* La$_{2}$RhNi$_{2}$ [Immm]: PET-OMat-S (machine-learned potential) frequency of the lowest Γ-point optical mode (negative values denote imaginary frequencies) 75.26 cm⁻¹
* Y2ZrScP2 [Immm], +1.6% biaxial strain in the (001) plane, other dimensions held: HSE06 frequency of the lowest Γ-point optical mode (negative values denote imaginary frequencies) 122.6 cm⁻¹
* WAu [Cmme], using the NbAu cell parameters: PET-MAD-S 1.6 (machine-learned potential) frequency of the lowest Γ-point optical mode (negative values denote imaginary frequencies) -60.01 cm⁻¹
* In$_{4}$GaP$_{4}$As [I-4m2], at 2 GPa: r²SCAN frequency of the lowest Γ-point optical mode (negative values denote imaginary frequencies) 47.53 cm⁻¹
* Sr2SbBr [P4/mmm]: AM05 frequency of the lowest Γ-point optical mode (negative values denote imaginary frequencies) 41.09 cm⁻¹
* V$_{2}$Se$_{3}$ [R-3c]: r²SCAN (remark: not the ground state; doubtful) frequency of the lowest Γ-point optical mode (negative values denote imaginary frequencies) 90.42 cm⁻¹
* Ti [P6/mmm], +2.4% uniaxial strain along [1-100]: r²SCAN frequency of the lowest Γ-point optical mode (negative values denote imaginary frequencies) 121.9 cm⁻¹
* wurtzite InN [P63mc]: PET-OMAD-S (machine-learned potential) frequency of the lowest Γ-point optical mode (negative values denote imaginary frequencies) 78.97 cm⁻¹
* Ga$_{4}$PAsSb$_{2}$ [Pmm2]: HSE06 frequency of the lowest Γ-point optical mode (negative values denote imaginary frequencies) 60.44 cm⁻¹
* Ti$_{2}$Si$_{3}$C$_{5}$ [Imm2]: PBEsol frequency of the lowest Γ-point optical mode (negative values denote imaginary frequencies) 160.3 cm⁻¹, Tr(κ$_{L}$)/3 at 300 K 68.44 W/(m·K), directionally averaged lattice thermal conductivity at 300 K without isotope scattering 74.18 W/(m·K)
* In5N2P2As [R3m]: r²SCAN frequency of the lowest Γ-point optical mode (negative values denote imaginary frequencies) 34.51 cm⁻¹
* chalcopyrite zinc germanium phosphide [I-42d], (110) biaxial strain, ε = -1%: r²SCAN frequency of the lowest Γ-point optical mode (negative values denote imaginary frequencies) 100.2 cm⁻¹, mean clamped-ion dielectric constant 10.47, isotropically averaged refractive index n(λ → ∞) 3.237; vs experiment: unstrained ZnGeP2 (chalcopyrite, I-42d): electronic permittivity 10.07, refractive index 3.09
* Cd4 S1 Se1 Te2 [R3m, no. 160], (0001)-plane biaxial strain: +1%: r²SCAN frequency of the lowest Γ-point optical mode (negative values denote imaginary frequencies) 24.44 cm⁻¹
* YNiAuZn [R3m]: r²SCAN frequency of the lowest Γ-point optical mode (negative values denote imaginary frequencies) 91.28 cm⁻¹
* La$_{4}$NiAl$_{3}$ [Pmm2]: PBEsol frequency of the lowest Γ-point optical mode (negative values denote imaginary frequencies) -26.17 cm⁻¹
* BaHSI [P6$_{3}$mc]: r²SCAN frequency of the lowest Γ-point optical mode (negative values denote imaginary frequencies) 31.38 cm⁻¹, mean clamped-ion dielectric constant 3.248, isotropically averaged refractive index n(λ → ∞) 1.802, n$_{e}$ − n$_{o}$ -0.042
* IF3 [Cmc21], at 1 GPa: HSE06+D3(BJ) frequency of the lowest Γ-point optical mode (negative values denote imaginary frequencies) 38.74 cm⁻¹
* Mo$_{3}$Rh [Fm-3m]: PET-OMat-S (machine-learned potential) frequency of the lowest Γ-point optical mode (negative values denote imaginary frequencies) -96.00 cm⁻¹
* Si$_{2}$CGe [P6$_{3}$mc]: PBEsol frequency of the lowest Γ-point optical mode (negative values denote imaginary frequencies) 64.96 cm⁻¹
* In2Al2P3Sb [R3m], -1% biaxial strain in the (11-20) plane: PET-OMat-S (machine-learned potential) frequency of the lowest Γ-point optical mode (negative values denote imaginary frequencies) 39.15 cm⁻¹
* ordered Cd$_{0.4}$Zn$_{0.6}$Te [R3m]: PET-OMAD-S (machine-learned potential) frequency of the lowest Γ-point optical mode (negative values denote imaginary frequencies) 24.14 cm⁻¹, Tr(κ$_{L}$)/3 at 300 K 3.836 W/(m·K), κ$_{L}$ perpendicular to c at 300 K 4.303 W/(m·K), directionally averaged lattice thermal conductivity at 300 K without isotope scattering 3.913 W/(m·K)
* CuAlI4 [I-4]: N12 frequency of the lowest Γ-point optical mode (negative values denote imaginary frequencies) 27.90 cm⁻¹, mean clamped-ion dielectric constant 3.809, isotropically averaged refractive index n(λ → ∞) 1.952, n$_{e}$ − n$_{o}$ 0.058
* MnRh$_{2}$Ga [Fm-3m]: HSE06 frequency of the lowest Γ-point optical mode (negative values denote imaginary frequencies) 192.2 cm⁻¹
* CdPb3Sn2S6 [Pm], at 6 GPa: SOGGA frequency of the lowest Γ-point optical mode (negative values denote imaginary frequencies) 18.97 cm⁻¹